rev-vdW-DF2 run on SiI2 adsorbate on the Si termination of TiSi(210) (axis convention b < c < a) (remark: a bond is so stretched that an adsorbate may be little more than its pieces) finished: d_min(I–Ti), adsorbate I to surface Ti = 2.81 Å, shortest bond from adsorbate Si to surface Si = 2.47 Å, d_min(Si–Ti), adsorbate Si to surface Ti = 2.58 Å, d(I–Si) in the adsorbate = 2.68 Å
LAK on r2SCAN geometries run on amorphous In-Ga-Zn oxide (In:Ga:Zn = 1:1:2), Zn atom (bonded to 4 O at 1.92 to 2.15 Å), defect-free, quenched sample 6 (remark: such values missed their lab check; a learned potential made the glass) finished: ⁶⁷Zn NQCC (C_Q) = -23.1 MHz
HSE06 ΔSCF on r2SCAN geometries run on amorphous In-Ga mixed oxide with a molar In-to-Ga ratio of 1:5, Ga atom (neighbours O at 1.84, 1.85, 1.88 and 1.92 Å; nearest metal Ga at 2.94 Å; 2.39 Å from the defect) at an O vacancy (charge +2; the missing O was bonded to 1 In and 3 Ga; nearest metals In at 2.0 Å, Ga at 2.2 Å, Ga at 2.4 Å, Ga at 2.8 Å and Ga at 3.3 Å) (remark: not checked against measurements; a learned potential made the glass; includes a lasting rearrangement of the glass; without the cell's charged background, about 0.2 eV higher per unit of positive charge) finished: Ga 2p core-level binding energy shift relative to the Ga average in the defect-free film = 0.73 eV
LAK run on orthorhombic La3Pd4Si4 in Immm, r2SCAN structure, axes a < b < c finished: resistivity–mean free path product for transport along a, constant-λ approximation = 14.1 ×10⁻¹⁶ Ω m², product of bulk resistivity and electron mean free path for current along b, with constant mean free path = 15.8 ×10⁻¹⁶ Ω m², ρ₀λ product along c (constant mean free path approximation) = 30.4 ×10⁻¹⁶ Ω m², ρλ product (constant mean free path, from the direction-averaged conductivity) = 17.9 ×10⁻¹⁶ Ω m²
HSE06 on r2SCAN+rVV10 geometries run on Ti-substituted GaN in the zinc blende structure, 12.5% of cation sites, charge-balanced by empty cation sites (4.17% of cation sites), stress-free, one quasi-random Ga40Ti6N48 cell (remark: not checked against measurements) finished: energy relative to the wurtzite-type (B4) structure = 43.8 meV per formula unit
DD-PBE0 on HSE06 geometries run on monoclinic hafnium dioxide in P21/c, carbon in an interstitial position, charge +3, spin 1/2, about C1 symmetry, nucleus: O with 1 C at 1.39 Å and 3 Hf at 2.24 to 2.30 Å, 1.39 Å from the atom with the most spin (remark: this charge is never the stable one) finished: Fermi contact hyperfine coupling a_iso of ¹⁷O = -22.8 MHz, A_dip(¹⁷O) (A∥ = A_iso + 2A_dip) = -13.4 MHz, ¹⁷O quadrupolar coupling constant CQ = -7.52 MHz, ∫(ρ↑ − ρ↓) dV over the atom's Voronoi cell = 0.072 electrons
HSE06-D3(BJ)//r2SCAN+rVV10 run on mixed-dimer (2×4) reconstruction of clean InP(001), neutral Te atom on P's site, 2.77 nm² cell (remark: r2SCAN+rVV10 missed its lab check) finished: segregation energy from the seventh atomic layer to the top atomic layer (negative if favourable) = -1.20 eV, segregation energy from the seventh atomic layer to the third atomic layer (negative if favourable) = -0.63 eV, segregation energy from the seventh atomic layer to the fifth atomic layer (negative if favourable) = -0.20 eV
LC-ωPBE run on Si(110)/SiO2 interface, Si dangling bond (backed by three Si, a centre of the Pb family) near the interface, 0.7 Å into the Si from interface 2, total charge 0, reaction: Si• + H2O → Si-OH + H (remark: one path at one site in one model; the bonds that change differ from those named; the released atom ends up bonded, not free; not checked against measurements) finished: transition-state energy relative to the isolated neutral dangling bond and gas-phase H2O = 1.40 eV
r2SCAN+rVV10 run on free-standing rock-salt (Fm-3m) ZnO(100) slab with 8 cation layers, bare (remark: not checked against measurements) finished: σ_surf along the 3.01 Å cell vector (tension-positive convention) = 4.28 N/m, in-plane surface stress normal to the 3.01 Å lattice vector (positive = tensile) = 4.27 N/m, magnitude of the shear component of the surface stress along the 3.01 Å axis = 0.01 N/m
r2SCAN run on diamond cubic elemental silicon, carbon–chlorine defect pair (C_Si–Cl_i), charge +1, C1 symmetry, local vibrational mode: the highest of 3, mainly a stretch of Si-C finished: harmonic vibrational wavenumber = 670 1/cm, harmonic wavenumber for a supercell of 64 lattice sites with single-k-point sampling = 653 1/cm, harmonic frequency with ¹³C substituted for ¹²C at the defect C atom = 650 1/cm, harmonic wavenumber for ²⁸Si → ³⁰Si substitution at a site 1.93 Å from the C atom of the defect = 667 1/cm
HSE06 run on cubic diamond (carbon), substitutional rhodium impurity, in its lowest form at each charge finished: P_min (q = 0), lowest principal value of the elastic dipole tensor Pij (P > 0 for expansion) = 30.9 eV, intermediate eigenvalue of the elastic dipole tensor in charge state 0 (positive for lattice expansion) = 30.9 eV, P1 in the 0 charge state (elastic dipole principal values ordered P1 ≥ P2 ≥ P3, positive for dilatation of the crystal) = 43.5 eV
ωB97X-D3(BJ) run on gaseous GeBr2⁻, doublet, anion of: dibromogermylene finished: harmonic frequency 1 of 3 (lowest to highest) = 82 1/cm, harmonic frequency 2 of 3 (lowest to highest) = 219 1/cm, harmonic frequency 3 of 3 (lowest to highest) = 241 1/cm
r2SCAN+rVV10 run on free-standing rock-salt (Fm-3m) MgO(110) slab with 10 cation layers, 2×2 cell, with 1 × (3 O replaced by 2 N) on each face per 50 Å² cell (remark: not checked against measurements) finished: cation interlayer relaxation Δd_1,2 vs. bulk (counted from the surface inward, top and bottom averaged) = -3.0 %, cation interlayer relaxation Δd_2,3 vs. bulk (counted from the surface inward, top and bottom averaged) = -2.4 %, cation interlayer relaxation Δd_3,4 vs. bulk (counted from the surface inward, top and bottom averaged) = 1.5 %, cation interlayer relaxation Δd_4,5 vs. bulk (counted from the surface inward, top and bottom averaged) = -0.7 %, cation interlayer relaxation Δd_5,6 vs. bulk (counted from the surface inward, top and bottom averaged) = 0.6 %
r2SCAN-D4//ωB97X-D3(BJ) run on gas-phase dissociative ionization e⁻ + PhCF3 → Ph + CF3⁺ + 2 e⁻, parent molecule: trifluoromethylbenzene finished: thermodynamic threshold energy at 0 K = 13.47 eV
optB88-vdW//r2SCAN+rVV10 run on bare W(110), reaction HfCp2Me2 → Hf(C5H5)2Me* + Me* (HfCp2Me2 = bis(cyclopentadienyl)dimethylhafnium) at a full inhibitor layer of butylphosphonic acid (bound by BuPO3H2 → PC4H10O3* + ½ H2; 5.4 per nm²), less one molecule per cell,, 1.48 nm² cell (remark: not checked against measurements; from a constrained structure, not a true saddle; the inhibitors move aside, over an unknown barrier; the reference layer relaxed to a lower form) finished: energy of the transition state with respect to the separated reactants = 5.52 eV, TS energy on the inhibited surface relative to that on the uninhibited surface, each at its best site = 7.08 eV
ωB97M-V//ωB97X-D3(BJ) run on gaseous SnH3Et, name: ethyltrihydridotin finished: E_cation(relaxed, weakly bound fragments) − E_cation(neutral geometry) = -1.38 eV
ωB97M-V//ωB97X-D3(BJ) run on gaseous Nb(NMe2)2, name: bis(dimethylamido)niobium finished: spin multiplicity of the ground state = 4
r2SCAN+rVV10 with HSE06 band edges run on zinc-blende aluminium antimonide, cobalt substituting for aluminum, in the growth that favours it most, with chemical potentials relative to the elements of -0.6 eV for Co and -0.47 eV for Al (remark: not checked against measurements) finished: formation energy in the 0 charge state with the Fermi level at the valence band maximum = 2.29 eV, formation energy in the -1 charge state with the Fermi level at the valence band maximum = 2.51 eV, formation energy in the -2 charge state with the Fermi level at the valence band maximum = 4.17 eV, midgap formation energy = 1.63 eV
HSE06 run on h-boron nitride in P63/mmc, selenium substituting for nitrogen, with the pure elements as reservoirs (remark: not checked against measurements) finished: midgap formation energy = 6.34 eV, favoured charge state with the Fermi energy at the middle of the band gap = 1 e, formation energy in the +1 charge state with the Fermi level at the valence band maximum = 3.58 eV, formation energy in the 0 charge state with the Fermi level at the valence band maximum = 7.47 eV, formation energy in the -1 charge state with the Fermi level at the valence band maximum = 11.81 eV
HSE06 ΔSCF on r2SCAN geometries run on amorphous oxide with a metal composition of In:Ga:Zn = 1:1:4, In atom (with a share of the trapped electrons; neighbours O at 2.19, 2.28, 2.34 and 2.63 Å; nearest metal In at 3.36 Å; 1.83 Å from the defect) at an O vacancy (charge 0; the missing O was bonded to 2 In and 2 Zn; nearest metals In at 1.8 Å, In at 2.2 Å, Zn at 2.4 Å, Zn at 3.0 Å and Zn at 3.4 Å) (remark: not checked against measurements; a learned potential made the glass; it may ionize in a larger cell) finished: In 3d core-level binding energy shift relative to the In average in the defect-free film = -0.53 eV
CCSD(T)//ωB97X-D3(BJ) run on dissociative electron ionisation of an isolated BCl3 molecule into BCl2⁺, atomic chlorine and 2 outgoing electrons (remark: not checked against measurements) finished: thermodynamic threshold energy at 0 K = 12.39 eV
ωB97M-V/C-PCM//B3LYP-D4 run on aqueous-phase Si–O bond scission in the SiO2 cluster model Si(OH)F2-OSiH3 by HF in the presence of HCl, 3 further explicit waters, etchant at 1 mol/L, its parts already together, associative path (remark: this method missed its lab check) finished: maximum Gibbs energy rise from the reactants or any minimum to a later transition state at 25 °C = 53.2 kJ mol⁻¹, log10(k_Eyring/s⁻¹) per bond at 25 °C with 1 mol/L pre-associated etchant = 3.5
ωB97M-V without VV10//ωB97X-D3(BJ) run on gaseous MgEt(OH), name: ethyl(hydroxo)magnesium (remark: not checked against measurements) finished: rotationally averaged electronic polarisability in the static limit = 8.29 Å^3
HSE06 on r2SCAN geometries run on amorphous-phase InGaZnO4, O atom (bonded to 2 In and 2 Zn; 3.86 Å from the defect) at an O vacancy holding one H (charge -1; as H on metal; the missing O was bonded to 1 In, 1 Ga and 1 Zn; nearest metals Zn at 2.0 Å, In at 2.1 Å, Ga at 2.2 Å, Ga at 2.6 Å and Ga at 2.9 Å) (remark: such values missed their lab check; a learned potential made the glass; it may ionize in a larger cell; metals trap two of the electrons, and in HSE06 such forms are almost never as stable as charge +1) finished: ¹⁷O quadrupole coupling C_Q (eQV_zz/h) = -2.61 MHz